DFT results

[rev-vdW-DF2] bare rutile GeO2(110), ordered monolayer of the amine C8H19N (R-NH2 → RNH2*, R = octyl), 3.74 molecules per nm², 2 per cell (remark: this kind of calculation missed its lab check; sensitive to the slab's thickness): monolayer thickness (from the uncoated surface's top atom to the molecules', not counting H) = 7.7 Å
[r2SCAN] wurtzite GaN (space group P63mc), Mg on Ga's site next to interstitial F, charge 0, Cs symmetry, local vibrational mode: the 6th highest of 6, in a phonon gap (remark: its lab check passed, but had no case like this): isotope shift of the harmonic wavenumber (²⁶Mg in place of ²⁴Mg at the defect's Mg) = -5.8 cm-1
[r2SCAN] InGaZnO4 (amorphous, quench rate = 270 K/ps), Ga atom (bonded to 5 O; 3.06 Å from the defect) at an O vacancy with one H 2.7 Å away (charge -1; as H on metal; the missing O was bonded to 1 In, 1 Ga and 1 Zn; the metals nearest to the vacant site are In at 1.3 Å, Ga at 1.6 Å, Zn at 2.7 Å, In at 3.1 Å and Ga at 3.4 Å) (remark: not checked against measurements; a learned potential made the glass; metals trap two of the electrons, and in HSE06 such forms are almost never as stable as charge +1; without the cell's charged background, about 0.2 eV higher per unit of positive charge; with the core hole its sign may differ): initial-state Ga 1s binding-energy shift (relative to its element's mean in the defect-free film) = 0.22 eV, initial-state Ga 1s binding-energy shift (relative to the same atom without the defect) = 0.05 eV
[rev-vdW-DF2] Sn6 cluster adsorbed on monolayer MoSe2, lowest-energy geometry found, no chemical reaction with the support (remark: the same calculation in r2SCAN+rVV10 missed its lab check): binding energy per atom against isolated adatoms (positive if bound) = 1.66 eV, energy to detach one atom as an isolated adatom = 2.29 eV, energy to split into adsorbed clusters of 4 and 2 atoms = 2.58 eV, energy to split into adsorbed clusters of 3 and 3 atoms = 2.95 eV
[rev-vdW-DF2] reaction Mo(PF3)6(g) + 2 SiH2I2(g) → MoSi2(s) + 6 PF3(g) + 4 HI(g) (remark: this method missed its lab check, putting depositions too far uphill): reaction free energy with each gas at 1 bar (200 °C) = -1.73 eV, reaction free energy with each gas at 1 bar (300 °C) = -2.78 eV, reaction free energy with each gas at 1 bar (400 °C) = -3.81 eV
[r2SCAN] aluminum nitride (space group #186), cleavage on the (0001) plane, wurtzite, cleaved between planes 1.90 Å apart, Al-terminated on one face and N-terminated on the other (remark: not checked against measurements): peak traction (in rigid separation) = 51.2 GPa, opening at the peak traction = 0.6 Å
[r2SCAN] silicon-doped Hf0.75Zr0.25O2 in the polar Pca2_1 phase, Si on 3.12% of cation sites, 0 GPa, Hf23Zr8SiO64 quasirandom supercell, single configuration, single domain, 1-axis on the long axis, 3-axis on the polarization vector as defined from cubic fluorite (remark: not checked against measurements): elastic constant C44 = 84 GPa, elastic constant C55 = 70 GPa, elastic constant C66 = 112 GPa
[r2SCAN on HSE06 geometries] HZO (space group #7), H(i)-Ga(Hf) associate, polar orthorhombic phase, Hf and Zr in alternate (001) planes, charge -1, spin 1/2, about C1 symmetry, nucleus: Hf with 7 O at 2.05 to 2.25 Å, 3.39 Å from the atom with the most spin (remark: this charge is never the stable one; the isotropic part lacks core polarization): isotropic ¹⁷⁷Hf hyperfine coupling a = 2.56 MHz, axial ¹⁷⁷Hf hyperfine coupling b (A∥ = a + 2b) = 0.40 MHz
[r2SCAN] gallium zinc oxide (amorphous, 1 Ga per 1 Zn), Ga atom (bonded to 4 O; 3.79 Å from the defect) at an O vacancy holding two H (charge +2; as one H on metal and a hydroxyl; the missing O was bonded to 2 Ga and 1 Zn; nearest metals Ga at 1.9 Å, Ga at 1.9 Å, Ga at 3.5 Å, Zn at 3.8 Å and Ga at 3.8 Å) (remark: not checked against measurements; a learned potential made the glass; includes a lasting rearrangement of the glass; without the cell's charged background, about 0.2 eV higher per unit of positive charge; with the core hole its sign may differ): initial-state Ga 1s binding-energy shift (relative to its element's mean in the defect-free film) = -0.12 eV, initial-state Ga 1s binding-energy shift (relative to the same atom without the defect) = -0.22 eV
[harmonic transition-state theory on RPBE//rev-vdW-DF2] reaction Rh(C2H4)2(acac)* → Rh(C2H4)(acac)* + C2H4* on Rh(211) precovered with 11.2 B per nm², 1.78 nm² cell, acac: acetylacetonate (remark: DFT didn't follow the whole path; may be too fast, as any rise to the separated fragments isn't counted): log10 of the forward rate constant in s⁻¹ (200 °C) = 13.0, log10 of the forward rate constant in s⁻¹ (300 °C) = 13.1, log10 of the forward rate constant in s⁻¹ (400 °C) = 13.1, log10 of the reaction probability per collision from the gas (300 °C) = -8.3
[transition-state theory on r2SCAN+rVV10] otherwise clean GaAs(111)A-2x2, reaction H2(g) + Cl* → H* + HCl(g) (exchange with a surface group; the molecule's H atom bonds to the surface group's Cl atom, and the rest of the molecule stays on the surface) at a surface Ga atom, next to an H-covered As atom, in-plane cell area 1.66 nm² (remark: not checked against measurements; the products lie above the transition state): log10 of the rate of crossing the barrier in s⁻¹ (from the gas at 1 Torr, per free site, 400 °C) = -1.3, log10 of the rate of crossing the barrier in s⁻¹ (from the gas at 1 Torr, per free site, 550 °C) = 0.0, log10 of the rate of crossing the barrier in s⁻¹ (from the gas at 1 Torr, per free site, 700 °C) = 0.9
[TASK on r2SCAN+rVV10 geometries] a shorted capacitor of polar (Pca21) HfO2 (001) between Ti-ended TiN(111) electrodes, 8 cation planes thick, rock-salt TiN strained to fit the film, abrupt single-domain model, polarization counted from cubic fluorite, with 1 O removed for each outermost cation at its top interface, polarized away from the top interface (remark: not checked against measurements): out-of-plane electric field in the film (negative if it opposes the polarization) = -0.5 MV/cm
[r2SCAN on HSE06 geometries] tetragonal rutile tin dioxide, Zn(Sn)-Zn(Sn) associate, charge -3, spin 1/2, about Cs symmetry, nucleus: Zn with 6 O at 2.01 to 2.15 Å, part of the defect, 2.15 Å from the atom with the most spin: quadrupole coupling eQVzz/h of ⁶⁷Zn = 8.72 MHz, net spin on the atom (in its Voronoi cell) = 0.000 electrons
[RPBE//rev-vdW-DF2] Al(N(CH3)2)3 adsorbed on Al/Sc-terminated Al3Sc(111) precovered with 2.5 (Cp) per nm², cell cross-section 2.03 nm^2 (remark: the same calculation in rev-vdW-DF2 missed its lab check on clean surfaces; the surface itself rearranges): adsorption energy (negative if bound) = 1.56 eV, change in adsorption energy from the clean surface (positive if weaker) = 1.88 eV
[r2SCAN+rVV10] polar orthorhombic (Pca21) Hf0.5Zr0.5O2 with Be on 3.12% of the cation sites and compensating vacancies on 1.56% of the O sites, clamped to the polar phase's (001) plane at -2% biaxial strain, in its own lowest orientation, one quasi-random Zr16Hf15BeO63 cell (remark: not checked against measurements): shortest edge of the pseudocubic cell = 4.937 Å, middle edge of the pseudocubic cell = 5.139 Å, longest edge of the pseudocubic cell = 5.269 Å
[r2SCAN+rVV10] α-cristobalite SiO2(101) with 4.9 single silanols per nm², band of the antisymmetric C-H stretch of CH3 bonded to Hf (2 modes per cell) at the reacting site after the step O-H* + Hf(MeCp)2Me(OMe) → O-Hf(MeCp)2Me* + MeOH, 1.6 nm² cell (remark: the product may have lower forms): mean length of the stretching bonds = 1.097 Å, Cartesian force constant between the bond's two atoms (along the bond) = 29.5 eV/Å²
[BEEF-vdW on rescaled rev-vdW-DF2 geometries] H_Ni defect 1.4 Å beneath the Al-terminated (100) surface of NiAl, vacancy formation included, H at the side of the vacancy (remark: the same calculation in rev-vdW-DF2 missed its lab check on pure metals; metastable, as the impurity lies lower away from the site; reference state: run without spin, though it may be magnetic): segregation energy (from the like site 4.3 Å deep, negative if this site is favored) = -0.29 eV
[ωB97M-V/C-PCM//B3LYP-D4] aqueous cleavage of the Si-N bond of Si(OPO(OH)2)(OH)2-NHSiH3 (a cluster model of nitride in phosphoric acid) by two HF, reactants plus 3 explicit H2O, preformed etchant complex conc. 1 M, associative mechanism (remark: this method missed its lab check; the change with temperature is unreliable; ωB97M-V's Si-N barriers are far below those from measured etch rates): log10 of the Eyring rate per bond in s⁻¹ (80 °C, 1 mol/L of preassociated etchant) = 6.2
[r2SCAN] LiTaO3 (space group R3c), LiNbO3-type structure, in biaxial tension in (11-20), equal strains in the plane, free along its normal (remark: past the first instability in r2SCAN): volume change (at 16.5% biaxial strain) = 24.3 %, volume change (at 17% biaxial strain) = 24.9 %, volume change (at 18% biaxial strain) = 26.1 %
[r2SCAN] indium gallium oxide (amorphous, 3 In per 1 Ga), O atom (bonded to 2 In and 1 Ga; 3.18 Å from the defect) at an O vacancy (charge 0; the missing O was bonded to 4 In; nearest metals In at 1.7 Å, In at 2.3 Å, In at 2.6 Å, In at 2.7 Å and Ga at 2.9 Å) (remark: such values missed their lab check; a learned potential made the glass; it may ionize in a larger cell): quadrupole coupling C_Q of ¹⁷O = 3.75 MHz, field-gradient asymmetry η = 0.17
[r2SCAN+rVV10] GeSe2 (amorphous), reaction Se-Se + H2 → Se-H + H-Se of one molecule with one Se-Se bond, at one 2.34 Å bond picked as typical, with the attacked Se bonded to 1 Se and 1 Ge, and the leaving Se to 1 Se and 1 Ge at an angle of 102° to the bond, at the transition state (remark: a learned potential made the glass; other bonds change too): imaginary wavenumber with the rest of the glass held still = 302 cm-1, distance from the attacked Se to the leaving Se = 3.80 Å, distance from the attacked Se to the molecule's attacking H = 2.10 Å, distance from the molecule's attacking H to the transferred H = 0.81 Å, distance from the leaving Se to the transferred H = 2.13 Å
[r2SCAN with HSE06 band edges] ferroelectric lithium niobate, point defect Ag(Nb), best-case growth conditions for incorporation, μ_Ag = 0 eV and μ_Nb = -7.72 eV with the elemental standard states as zero (remark: not checked against measurements): formation energy with Fermi level at valence band top (charge +5) = 0.39 eV, formation energy with Fermi level at valence band top (charge +4) = 0.81 eV, formation energy with Fermi level at valence band top (charge +3) = 1.79 eV, formation energy with Fermi level at valence band top (charge +2) = 2.97 eV, formation energy with Fermi level at valence band top (charge +1) = 4.03 eV, formation energy with Fermi level at valence band top (charge 0) = 5.08 eV
[ωB97M-V//r2SCAN+rVV10] fluorinated β-Ga2O3(010), with 11.6 F per nm², ligand transfer F* + SiCl2(CH3)2 → Cl* + SiFCl(CH3)2, which hands Cl to a top Ga atom (originally bonded to 3 F and 2 O), 1.37 nm² cell (remark: not checked against measurements; the surface is metastable, as it has a lower form): adsorption energy before reaction (negative if bound) = -0.94 eV, reaction energy (from the separated reactants to the adsorbed products, before desorption) = -1.22 eV
[r2SCAN] rhombohedral perovskite lanthanum aluminate, point defect Cr(Al), μ_tot(q = +2) = 1 μB, μ_tot(q = +1) = 2 μB (remark: such values missed their lab check): relaxation energy (charge +2, from the geometry of charge +1) = 0.65 eV, Huang Rhys factor (charge +2, from the geometry of charge +1) = 13, effective phonon energy (charge +2, along the +2/+1 configuration coordinate) = 38 meV, relaxation energy (charge +1, from the geometry of charge +2) = 0.76 eV, Huang Rhys factor (charge +1, from the geometry of charge +2) = 15, effective phonon energy (charge +1, along the +2/+1 configuration coordinate) = 41 meV
[HSE06] galena (PbS) (space group Fm-3m), interstitial Mo (remark: a lower state may be missing; this method missed its lab check on levels): zero phonon line (electron capture at charge +4) = 0.48 eV, relaxation energy (electron capture at charge +4) = 0.47 eV, mean phonon energy (electron capture at charge +4) = 26 meV, lower bound on the Huang Rhys factor (electron capture at charge +4) = 18.3, classical barrier to nonradiative capture (electron capture at charge +4) = 0.00 eV
[rev-vdW-DF2] reaction Si(CH3)(N(C(CH3)(NCH3))(CH3))* → Me-amd* + SiCH3* on Co(0001), Me-amd: N,N'-dimethylacetamidinate (remark: this method missed its lab check): activation barrier from the adsorbed reactant = 0.19 eV
[r2SCAN] indium zinc oxide (amorphous, 1 In per 1 Zn), In atom (bonded to 6 O; 2.56 Å from the defect) at interstitial H (charge +1; as a hydroxyl; nearest metals In at 2.6 Å, In at 2.6 Å, In at 2.8 Å, Zn at 2.9 Å and Zn at 3.1 Å) (remark: such values missed their lab check, which had only other elements; a learned potential made the glass): quadrupole coupling C_Q of ¹¹⁵In = -235 MHz, field-gradient asymmetry η = 0.25
[RPBE//rev-vdW-DF2] reaction Ir(hfac)(CO)2(g) + 7/4 O2(g) → Ir(s) + CF3CHO(g) + 3/2 CF2O(g) + 3/2 CO2(g) + 2 CO(g), hfac: hexafluoroacetylacetonate (remark: this method missed its lab check, putting depositions too far uphill): electronic reaction energy = -5.57 eV, reaction free energy with each gas at 1 bar (200 °C) = -8.29 eV, reaction free energy with each gas at 1 bar (300 °C) = -8.81 eV, reaction free energy with each gas at 1 bar (400 °C) = -9.33 eV
[LAK on r2SCAN geometries] gallium zinc oxide (amorphous, 2 Ga per 1 Zn), O atom (bonded to 2 Ga and 1 Zn; 4.00 Å from the defect) at an O vacancy with one H 2.8 Å away (charge -1; as H on metal; the missing O was bonded to 2 Ga and 1 Zn; the metals nearest to the vacant site are Ga at 1.5 Å, Ga at 1.5 Å, Zn at 2.6 Å, Ga at 3.5 Å and Zn at 3.5 Å) (remark: such values missed their lab check; a learned potential made the glass; metals trap two of the electrons): quadrupole coupling C_Q of ¹⁷O = 5.55 MHz
[HSE06 on r2SCAN geometries] reconstructed, initially unterminated m-HfO2(001) with 2 Cl substituting for each O (0.9 per nm²), recoil ejection of HfCl from the surface, whole HfCl group kicked along the outward surface normal, 4 Hf–O bonds to the surface, group's Hf atom 1.77 Å below the topmost atom, 1.06 nm² cell, 0 K (remark: not checked against measurements): frozen-atom removal energy (to take neutral HfCl far away with every atom frozen) = 18.58 eV
[r2SCAN] tungsten (space group #229), osmium diffusing by the vacancy mechanism, replacing tungsten, with a tungsten-site vacancy as its partner (remark: this method missed its lab check on differences between solutes): activation energy of diffusion with equilibrium vacancies = 4.85 eV, activation energy of diffusion at a fixed vacancy concentration = 1.24 eV
[r2SCAN+rVV10//rev-vdW-DF2] the reaction Al(CH3)2ClF* + ZrF3* → Zr(CH3)F3* + Al(CH3)ClF* on Al-terminated D023-ZrAl3(110) (remark: the same calculation in rev-vdW-DF2 missed its lab check; the saddle is only one stage's, and another may be higher; the barrier may be too low, as DFT didn't follow the whole path; DFT didn't follow the whole path): activation barrier from the separately adsorbed reactants = 0.88 eV